HSE06 ΔSCF on r²SCAN+rVV10 geometries gives an F atom (in F6Mo; bonded to Mo; one of 2 alike) of reacted MoF6 (turned into F6MoO (with O from the slab, on Al)) on amorphous Al$_{2}$O$_{3}$ with 7.2 F atoms/nm² (coverage 0.90 per nm²) (remark: its lab check passed, but had no case like this; one small patch, and a learned potential made the glass; the surface is metastable, as it has a lower form; other products may be lower; less sure, as electrons probably drifted into a level that the hole pulls down) a core-level F 1s binding energy (from the vacuum level of the adsorbate-free surface, calibrated to one measured line) of 692.15 eV.
RPBE ΔSCF on r²SCAN+rVV10 geometries predicts that an F atom (bonded to C; one of 6 alike) of intact adsorbed hexafluoroacetylacetone (enol) on adsorbate-free Rh (111) facet (coverage 1.01 per nm²) (remark: its lab check passed, but had no case like this) has a core-level F 1s binding energy (from the Fermi level, calibrated to one measured line) of 686.90 eV.
PBEsol ΔSCF on r²SCAN+rVV10 geometries predicts that an F atom (bonded to C, and to Hf of the surface) of intact adsorbed hexafluoroacetylacetone (enol) on clean ($\bar{1}$11)-oriented monoclinic HfO$_{2}$ surface (coverage 0.76 per nm²) (remark: its lab check passed, but had no case like this; at best metastable, as a reacted form is lower) has a core-level F 1s binding energy (from the vacuum level of the adsorbate-free surface, calibrated to one measured line) of 692.86 eV.
PBEsol ΔSCF on r²SCAN+rVV10 geometries predicts that a surface F atom (bonded to Si, and to Zr of the adsorbate; level with the adsorbate-free surface's top heavy atom) beside intact adsorbed ZrCl4 on α-cristobalite SiO2(101) with 4.9 F per nm² (coverage 0.61 per nm²) (remark: its lab check passed, but had no case like this) has a core-level F 1s binding energy (from the vacuum level of the adsorbate-free surface, calibrated to one measured line) of 693.55 eV.
r²SCAN ΔSCF on r²SCAN+rVV10 geometries predicts that an F atom (bonded to Si of the surface) of reacted NF3 (split into F2N (on Si) and F (on Si)) on Si(111) slab with every first-layer Si singly terminated by H (coverage 0.87 per nm²) (remark: other products may be lower) has a core-level F 1s binding energy (from the vacuum level of the adsorbate-free surface, calibrated to one measured line) of 690.42 eV.
PBEsol ΔSCF on r²SCAN+rVV10 geometries predicts that an F atom (bonded to C; one of 3 alike) of intact adsorbed CF3 on bare CoSi2(111), ending in a Si-Co-Si trilayer (coverage 0.91 per nm²) (remark: its lab check passed, but had no case like this; at best metastable, as a reacted form is lower) has a core-level F 1s binding energy (from the Fermi level, calibrated to one measured line) of 686.36 eV.
HSE06 ΔSCF on r²SCAN+rVV10 geometries predicts that an F atom (bonded to W; one of 6 alike) of gaseous tungsten hexafluoride (WF6) (isolated molecule) (remark: its lab check passed, but lacked some of these elements) has a core-level F 1s binding energy (from the vacuum level, calibrated to one measured line) of 693.45 eV and a core-level F 1s binding-energy shift (relative to F bonded to H in gaseous HF) of -0.86 eV.
RPBE ΔSCF on r²SCAN+rVV10 geometries gives an F atom (in F5Mo; bonded to Mo; one of 2 alike) of reacted MoF6 (split into F4Mo (on Ni and Si) and 2 × F (on Si)) on bare NiSi(010), in the setting Pnma, whose b is the shortest axis (coverage 0.89 per nm²) (remark: its lab check passed, but had no case like this; the thin slab distorts; the surface is metastable, as it has a lower form; other products may be lower) a core-level F 1s binding energy (from the Fermi level, calibrated to one measured line) of 683.60 eV.
r²SCAN ΔSCF on r²SCAN+rVV10 geometries predicts that an F atom (bonded to C; one of 2 alike) of intact adsorbed CHF3 on clean C54-TiSi$_{2}$(001) (coverage 0.64 per nm²) (remark: its lab check passed, but had no case like this; the thin slab distorts; the surface is metastable, as it has a lower form) has a core-level F 1s binding energy (from the Fermi level, calibrated to one measured line) of 689.58 eV.
r²SCAN ΔSCF on r²SCAN+rVV10 geometries predicts that an F atom (in F4H3MoN2; bonded to Mo; accepting an H bond from N) of the adsorbed product of the step N-MoF5* + N2H4 → N-MoF4(NHNH2)* + HF (earlier: MoF6 binds at N-H and loses F as HF) on β-Si3N4(0001) with 6.0 NH2 and 6.0 NH per nm² (coverage 0.67 per nm²) (remark: its lab check passed, but had no case like this; the product may have lower forms) has a core-level F 1s binding energy (from the vacuum level of the adsorbate-free surface, calibrated to one measured line) of 687.12 eV.
RPBE ΔSCF on r²SCAN+rVV10 geometries predicts that an F atom (bonded to C; one of 3 alike) of intact adsorbed CF3COOH on Ir(111), with a quarter layer of O in fcc hollows (2×2) (coverage 0.98 per nm²) (remark: its lab check passed, but had no case like this; at best metastable, as a reacted form is lower; a bond of the surface opens) has a core-level F 1s binding energy (from the Fermi level, calibrated to one measured line) of 687.07 eV.
PBEsol ΔSCF on r²SCAN+rVV10 geometries predicts that an F atom (bonded to 2 Ti of the surface) of reacted MoF6 (split into F5MoO (with O from the slab, on Ti) and F (on Ti)) on anatase TiO$_{2}$(001) hydroxylated to 4.7 terminal OH groups/nm² (coverage 0.78 per nm²) (remark: its lab check passed, but had no case like this; the real surface's full reconstruction is left out; other products may be lower) has a core-level F 1s binding energy (from the vacuum level of the adsorbate-free surface, calibrated to one measured line) of 690.22 eV.
PBEsol ΔSCF on r²SCAN+rVV10 geometries predicts that an F atom (in FN; bonded to N) of reacted NF3 (split into FN (on Ru) and 2 × F (on Ru)) on 0.25 ML O(hcp)/Ru(0001)-(2×2) (coverage 0.99 per nm²) (remark: its lab check passed, but had no case like this; other products may be lower) has a core-level F 1s binding energy (from the Fermi level, calibrated to one measured line) of 684.27 eV.
PBEsol ΔSCF on r²SCAN+rVV10 geometries predicts that an F atom (bonded to Ga and Zn of the surface) of reacted F2 (split into F (on Ga and Zn) and F (on Zn)) on InGaZnO$_{4}$ (amorphous, bare surface) (coverage 0.86 per nm²) (remark: its lab check passed, but had no case like this; one small patch, and a learned potential made the glass; other products may be lower) has a core-level F 1s binding energy (from the vacuum level of the adsorbate-free surface, calibrated to one measured line) of 690.42 eV.
PBEsol ΔSCF on r²SCAN+rVV10 geometries gives an F atom (bonded to Ta of the surface; one of 4 alike) of reacted SF6 (split into F2S (on Ta) and 4 × F (on Ta)) on clean, distorted cubic TaN(100) surface (coverage 0.65 per nm²) (remark: its lab check passed, but had no case like this; the thin slab distorts; the surface is metastable, as it has a lower form; the slab is probably too thin, so it may be 0.4 eV off; other products may be lower) a core-level F 1s binding energy (from the Fermi level, calibrated to one measured line) of 684.20 eV.
r²SCAN ΔSCF on r²SCAN+rVV10 geometries predicts that an F atom (bonded to N; one of 3 alike) of intact adsorbed NF3 on adsorbate-free Mo (110) facet (coverage 0.89 per nm²) (remark: its lab check passed, but had no case like this; at best metastable, as a reacted form is lower) has a core-level F 1s binding energy (from the Fermi level, calibrated to one measured line) of 686.03 eV.
PBEsol ΔSCF on r²SCAN+rVV10 geometries gives an F atom (in F5W; bonded to W, and to Al of the surface; F-W 2.07 Å, F-surface Al 1.87 Å; one of 2 alike) of reacted WF6 (split into F5W (on Al and Ni) and F (on Al)) on clean NiAl(110) slab (coverage 1.08 per nm²) (remark: its lab check passed, but had no case like this; other products may be lower) a core-level F 1s binding energy (from the Fermi level, calibrated to one measured line) of 685.37 eV.
r²SCAN ΔSCF on r²SCAN+rVV10 geometries predicts that an F atom (in CF2; bonded to C; one of 2 alike) of reacted CF2 (inserted into a surface Ge-Si bond) on Si$_{0.5}$Ge$_{0.5}$(100)-(2×1) with the dangling bond of every dimer atom saturated by one H (coverage 0.82 per nm²) (remark: one random arrangement of the alloy; other products may be lower) has a core-level F 1s binding energy (from the vacuum level of the adsorbate-free surface, calibrated to one measured line) of 690.72 eV.
PBEsol ΔSCF on r²SCAN+rVV10 geometries gives a surface F atom (bonded to 2 Al; 0.5 Å below the surface's top heavy atom; one of 6 alike) of AlN(0001), with three F for every four top Al atoms (remark: its lab check passed, but had no case like this; the slab has an unscreened polarization field) a core-level F 1s binding energy (from the vacuum level, calibrated to one measured line) of 692.04 eV.